{"formula": "a-SiO₂ (4.1 OH/nm²)", "case": "(benzene)(1,3-cyclohexadiene)ruthenium adsorbed on a full inhibitor layer of (dimethylamino)trimethylsilane (bound by SiMe3(NMe2) + H* → SiC3H9* + C2H7N; 2.8 per nm²), simulation cell cross-section 1.45 nm²", "xc": "optB88-vdW//r2SCAN+rVV10", "remark": "not checked against measurements; one patch of a glass that a learned potential made; the slab has a lower form", "adsorption energy of the intact molecule, negative when bound [eV]": -0.85}
{"formula": "clean (111) surface of copper", "case": "Si2Cl6 adsorbed on a full inhibitor layer of butanethiol (bound by BuSH → C4H9S* + ½ H2; 6.1 per nm²), less one molecule per cell,, simulation cell cross-section 1.48 nm²", "xc": "r2SCAN+rVV10", "remark": "not checked against measurements", "adsorption energy of the intact molecule, negative when bound [eV]": -0.57}